Computed values

We ran MACE-MPA-0 (machine-learned potential) on Pd3Pt2NiSiGe2 [#6] and found that its G_VRH is 38.90 GPa, its modulus of elasticity (Hill average) is 108.1 GPa, its frequency of the highest optical mode at Γ in the computed cell is 346.6 cm-1, its alloy formation enthalpy from the Pm parent compounds Pd3Pt2NiGe3 and Pd3Pt2NiSi3 is 3.195 meV per atom, its Poisson's ratio (Voigt–Reuss–Hill average) is 0.390 and its speed of sound (longitudinal, polycrystalline) is 4.275 km/s.

When Ti3NiSi4 [#26] is calculated with PET-OMat-S (machine-learned potential), the G_VRH is 66.64 GPa, the modulus of elasticity (Hill average) is 173.2 GPa and the Poisson's ratio (Voigt–Reuss–Hill average) is 0.299.

We ran PBE on Ni3SnPbS2 [#166] and found that its G_VRH is 26.34 GPa, its modulus of elasticity (Hill average) is 69.04 GPa, its elastic tensor component C11 is 96.20 GPa, its elastic tensor component C12 is 53.34 GPa, its elastic tensor component C13 is 44.81 GPa and its elastic tensor component C33 is 75.07 GPa.

When Mg2CdZn3O6 [#8] is calculated with SevenNet-l3i5 (machine-learned potential), the G_VRH is 36.34 GPa, the modulus of elasticity (Hill average) is 98.78 GPa, the frequency of the highest optical mode at Γ in the computed cell is 549.9 cm-1, the alloy formation enthalpy from the R3m parent compounds MgZnO2 and CdZnO2 is -5.231 meV per atom, the Poisson's ratio (Voigt–Reuss–Hill average) is 0.359 and the speed of sound (longitudinal, polycrystalline) is 5.859 km/s.

We ran SevenNet-l3i5 (machine-learned potential) on Al2InGaTe3Se [#71] and found that its G_VRH is 25.49 GPa, its modulus of elasticity (Hill average) is 63.42 GPa, its frequency of the highest optical mode at Γ in the computed cell is 156.0 cm-1, its Poisson's ratio (Voigt–Reuss–Hill average) is 0.244, its speed of sound (longitudinal, polycrystalline) is 3.649 km/s and its aggregate shear-wave velocity V_S is 2.123 km/s.

When GeSb2S2Te2 [#160] is calculated with rVV10, the G_VRH is 20.15 GPa, the modulus of elasticity (Hill average) is 51.16 GPa, the elastic tensor component C11 is 79.19 GPa and the elastic tensor component C12 is 28.00 GPa.

When gamma-CuI [F-43m] is calculated with PBEsol, the G_VRH is 16.54 GPa, the modulus of elasticity (Hill average) is 44.64 GPa, the elastic tensor component C11 is 62.03 GPa, the elastic tensor component C12 is 43.00 GPa and the elastic tensor component C44 is 23.96 GPa. As measured, CuI (F-43m) has a C11 of 45.1 GPa (sphalerite), a C12 of 30.7 GPa (sphalerite) and a C44 of 18.2 GPa (sphalerite).

We ran Stillinger-Weber (force field) on Cd4HgTe5 [#44] and found that its G_VRH is 18.73 GPa and its modulus of elasticity (Hill average) is 49.00 GPa.

When Li2BiSbO6 [#146] is calculated with SevenNet-l3i5 (machine-learned potential), the G_VRH is 21.11 GPa, the modulus of elasticity (Hill average) is 57.35 GPa, the frequency of the highest optical mode at Γ in the computed cell is 594.0 cm-1, the alloy formation enthalpy from the R-3 parent compounds LiBiO3 and LiSbO3 is 7.995 meV per atom, the Poisson's ratio (Voigt–Reuss–Hill average) is 0.358 and the speed of sound (longitudinal, polycrystalline) is 4.033 km/s.

When K4SnI6 [#55] is calculated with PET-OMat-S+D3(BJ) (machine-learned potential), the G_VRH is 6.63 GPa, the modulus of elasticity (Hill average) is 17.04 GPa, the frequency of the highest optical mode at Γ in the computed cell is 144.3 cm-1, the Poisson's ratio (Voigt–Reuss–Hill average) is 0.285, the speed of sound (longitudinal, polycrystalline) is 2.377 km/s and the aggregate shear-wave velocity V_S is 1.303 km/s.

We ran PBEsol on BaSrHfTiO6 [#47] and found that its G_VRH is 105.3 GPa, its modulus of elasticity (Hill average) is 263.2 GPa, its frequency of the highest optical mode at Γ in the computed cell is 789.2 cm-1, its Poisson's ratio (Voigt–Reuss–Hill average) is 0.250, its speed of sound (longitudinal, polycrystalline) is 6.754 km/s and its aggregate shear-wave velocity V_S is 3.898 km/s.

When Ti7C3N4 [#160] is calculated with MACE-MPA-0 (machine-learned potential), the G_VRH is 192.8 GPa, the modulus of elasticity (Hill average) is 468.6 GPa, the elastic tensor component C11 is 524.0 GPa, the elastic tensor component C12 is 140.7 GPa, the elastic tensor component C13 is 158.8 GPa and the elastic tensor component C33 is 503.2 GPa.